Simulation summary

GaAlAsBi (space group I2_12_12_1) was studied in DFT (PBEsol) (remark: without LO-TO splitting), where its top optical phonon equals 342 cm⁻¹.
Al7FeBi4O18 (space group P2) was studied in PBE+U, where its largest spin moment on one atom equals 4.300 μB.
Within PET-MAD-S 1.6 (machine-learned potential), AlIn2NAs2 (space group P3m1) (under 4.5 GPa pressure) is found to have a volume of 20.7 Å³ per atom.
ordered Mg0.25Zn0.75O (space group P-43m) (ε = +3% along [001], all other strain components zero) was studied in PET-MAD-S 1.6+D3(BJ) (machine-learned potential), where its energy relative to the unstrained cell equals 5.446 meV/atom and its uniaxial stress, positive in tension equals 4.936 GPa.
In4Te2SeS (space group Fmm2) was studied in DFT (PBEsol), where its volume equals 28.1 Å³ per atom.
Ni4YB (space group P6/mmm) (uniaxial [11-20] strain of +3%) was studied in DFT (PBEsol), where its lattice constant a equals 4.923 Å, its lattice constant c equals 6.817 Å, its density equals 7.622 g/cm³, its mean distance to the nearest neighbour equals 2.218 Å, its shortest distance from Y to its first shell of neighbours equals 2.799 Å and its longest distance from Y to its first shell of neighbours equals 3.409 Å.
CuCoV2Sc2 (space group P4/mmm) was studied in WC, where its net moment equals 0.12 μB per atom.
Within DFT-LDA, AlCuO2 (space group P4/mmm) is found to have a mean Fermi velocity of 1.821 10⁵ m/s.
AlNi2As (space group Pmn2_1) ((001) in-plane biaxial strain of +0.8%) was studied in PET-OMAD-S (machine-learned potential), where its volume equals 13.1 Å³ per atom.
Within DFT-LDA, NaAgO (space group I4/mmm) is found to have a calculated band gap of 1.20 eV.
Within HSE06@PBE, a sheet of AlCl3 (biaxial strain ε_∥ = +2%) is found to have an electron affinity of 1.98 eV.
L10 CuNi was studied in RPBE (remark: doubtful: it includes the strain energy of another functional's geometry), where its energy of formation equals 0.06 eV per atom.